Crystal; Symmetry; Case; Functional; Remark; Formation energy [eV]
La4IrSe2S; P2/m; neutral Ir vacancy, 32-atom cell, from the pure elements; TM; doubtful: it includes the strain energy of another functional's geometry; 1.17